First-principles data

Ba9Sc2Si6O24 (space group R-3) | DFT-r2SCAN | barium 5p occupation number per atom: 5.9 | occupied Ba 5p band center relative to the valence band maximum: -10.42 eV | scandium 3d occupation number per atom: 1.2 | occupied Sc 3d band center relative to the valence band maximum: -3.18 eV | silicon 3p occupation number per atom: 0.9 | occupied Si 3p band center relative to the valence band maximum: -3.43 eV
Ti2Rh5P (space group Pbam) | DFT-r2SCAN | titanium 3d occupation number per atom: 2.7 | occupied Ti 3d band centre relative to EF: -3.18 eV | rhodium 4d occupation number per atom: 8.3 | occupied Rh 4d band centre relative to EF: -3.28 eV | phosphorus 3p occupation number per atom: 3.5 | occupied P 3p band centre relative to EF: -5.80 eV
SrCuSbS3 (space group P2_1/m) | DFT-r2SCAN | copper 3d occupation number per atom: 9.8 | occupied Cu 3d band center relative to the valence band maximum: -2.00 eV | antimony 5s occupation number per atom: 2.0 | occupied Sb 5s band center relative to the valence band maximum: -8.52 eV | antimony 5p occupation number per atom: 2.2 | sulfur 3p occupation number per atom: 5.0
Mn2Co5GeB2 (space group P4/mbm) | DFT-r2SCAN | manganese 3d occupation number per atom: 5.6 | occupied Mn 3d band centre relative to EF: -2.40 eV | cobalt 3d occupation number per atom: 7.9 | occupied Co 3d band centre relative to EF: -2.00 eV | germanium 4s occupation number per atom: 1.4 | occupied Ge 4s band centre relative to EF: -9.89 eV
LaTa(PO4)2(SO4) (space group Cc) | DFT-r2SCAN | phosphorus 3p occupation number per atom: 1.0 | occupied P 3p band center relative to the valence band maximum: -4.99 eV | sulfur 3p occupation number per atom: 1.2 | occupied S 3p band center relative to the valence band maximum: -6.80 eV | oxygen 2p occupation number per atom: 4.9 | occupied O 2p band center relative to the valence band maximum: -3.07 eV
Rh2PtSn4 (space group C2/m) | DFT-r2SCAN | rhodium 4d occupation number per atom: 8.5 | occupied Rh 4d band centre relative to EF: -2.42 eV | platinum 5d occupation number per atom: 9.1 | occupied Pt 5d band centre relative to EF: -3.48 eV | tin 5s occupation number per atom: 1.4 | occupied Sn 5s band centre relative to EF: -7.39 eV
ordered CsCd0.5Zn0.5P (space group Ibam) | r²SCAN+rVV10 | cesium 5p occupation number per atom: 5.9 | occupied Cs 5p band center relative to the valence band maximum: -9.82 eV | cadmium 4d occupation number per atom: 10 | occupied Cd 4d band center relative to the valence band maximum: -8.74 eV | zinc 3d occupation number per atom: 10 | occupied Zn 3d band center relative to the valence band maximum: -6.82 eV
Hg3GeO2F6 (space group P-3m1) | r²SCAN+rVV10 | oxygen 2p occupation number per atom: 5.1 | occupied O 2p band center relative to the valence band maximum: -2.43 eV | fluorine 2p occupation number per atom: 5.7 | occupied F 2p band center relative to the valence band maximum: -2.88 eV
Rh3PtSn4 (space group Pm) | DFT-r2SCAN | tin 5p occupation number per atom: 2.4 | occupied Sn 5p band centre relative to EF: -3.45 eV
Hg3TiO2F6 (space group R-3m) | r²SCAN+rVV10 | fluorine 2p occupation number per atom: 5.6 | occupied F 2p band center relative to the valence band maximum: -4.28 eV
RbTaSi3O9 (space group P-6c2) | DFT-r2SCAN | rubidium 4p occupation number per atom: 6.0 | occupied Rb 4p band center relative to the valence band maximum: -8.22 eV | tantalum 5d occupation number per atom: 2.3 | occupied Ta 5d band center relative to the valence band maximum: -3.98 eV | silicon 3p occupation number per atom: 0.9 | occupied Si 3p band center relative to the valence band maximum: -4.52 eV
Ti2Cu3Al3 (space group Pmmm) | DFT-r2SCAN | titanium 3d occupation number per atom: 3.1 | occupied Ti 3d band centre relative to EF: -1.54 eV | copper 3d occupation number per atom: 9.7 | occupied Cu 3d band centre relative to EF: -3.22 eV | aluminum 3p occupation number per atom: 2.5 | occupied Al 3p band centre relative to EF: -3.29 eV
TlAcI (space group R-3m) | r²SCAN+rVV10 | iodine 5p occupation number per atom: 5.2 | occupied I 5p band center relative to the valence band maximum: -4.10 eV
ordered Mg0.25Hg0.25Cd0.5S (space group I-42m) | r²SCAN+rVV10 | mercury 5d occupation number per atom: 10 | occupied Hg 5d band center relative to the valence band maximum: -5.92 eV | cadmium 4d occupation number per atom: 10 | occupied Cd 4d band center relative to the valence band maximum: -7.49 eV | sulfur 3p occupation number per atom: 5.2 | occupied S 3p band center relative to the valence band maximum: -1.98 eV
La5Sn2 (space group C2/c) | DFT-r2SCAN | lanthanum 5d occupation number per atom: 2.2 | occupied La 5d band centre relative to EF: -1.25 eV | lanthanum 4f occupation number per atom: 0.1 | occupied La 4f band centre relative to EF: -0.97 eV | tin 5s occupation number per atom: 1.3 | occupied Sn 5s band centre relative to EF: -7.09 eV
Sr4AgIn (space group C2/c) | DFT-r2SCAN | silver 4d occupation number per atom: 9.9 | occupied Ag 4d band centre relative to EF: -5.00 eV | indium 5s occupation number per atom: 1.7 | occupied In 5s band centre relative to EF: -5.16 eV | indium 5p occupation number per atom: 3.7 | occupied In 5p band centre relative to EF: -0.95 eV
VNi9Sb2 (space group P4/mmm) | DFT-r2SCAN | vanadium 3d occupation number per atom: 3.9 | occupied V 3d band centre relative to EF: -2.96 eV | nickel 3d occupation number per atom: 8.9 | occupied Ni 3d band centre relative to EF: -2.23 eV | antimony 5s occupation number per atom: 1.6 | occupied Sb 5s band centre relative to EF: -11.12 eV
BaPt2GaGe (space group P4/nmm) | DFT-r2SCAN | gallium 4p occupation number per atom: 2.1 | occupied Ga 4p band centre relative to EF: -3.44 eV | germanium 4s occupation number per atom: 1.6 | occupied Ge 4s band centre relative to EF: -8.91 eV | germanium 4p occupation number per atom: 3.0 | occupied Ge 4p band centre relative to EF: -3.67 eV
Ti5TaRu6 (space group Immm) | DFT-r2SCAN | titanium 3d occupation number per atom: 2.7 | occupied Ti 3d band centre relative to EF: -2.97 eV | tantalum 5d occupation number per atom: 3.8 | occupied Ta 5d band centre relative to EF: -3.73 eV | ruthenium 4d occupation number per atom: 7.4 | occupied Ru 4d band centre relative to EF: -3.36 eV
C14H8Br2N2O2Re (space group P-1) | r²SCAN+rVV10 | nitrogen 2p occupation number per atom: 3.3 | occupied N 2p band center relative to the valence band maximum: -5.82 eV | hydrogen 1s occupation number per atom: 0.6 | occupied H 1s band center relative to the valence band maximum: -6.73 eV | rhenium 5d occupation number per atom: 5.6 | occupied Re 5d band center relative to the valence band maximum: -2.82 eV
La2Pd9In (space group Cmmm) | DFT-r2SCAN | indium 5s occupation number per atom: 1.1 | occupied In 5s band centre relative to EF: -6.28 eV | indium 5p occupation number per atom: 2.0 | occupied In 5p band centre relative to EF: -3.11 eV
AgZn4Ga5 (space group C2/m) | DFT-r2SCAN | gallium 4p occupation number per atom: 2.3 | occupied Ga 4p band centre relative to EF: -4.13 eV
K3SmTb2S6 (space group C2/m) | r²SCAN+rVV10 | potassium 3p occupation number per atom: 6.0 | occupied K 3p band center relative to the valence band maximum: -12.68 eV | samarium 5d occupation number per atom: 1.8 | terbium 5d occupation number per atom: 1.8 | sulfur 3p occupation number per atom: 4.9 | occupied S 3p band center relative to the valence band maximum: -1.40 eV
Cu2Pt(NH3)2(CN)6 (space group P-3m1) | r²SCAN+rVV10 | nitrogen 2p occupation number per atom: 3.8 | occupied N 2p band center relative to the valence band maximum: -5.59 eV | hydrogen 1s occupation number per atom: 0.4 | occupied H 1s band center relative to the valence band maximum: -7.88 eV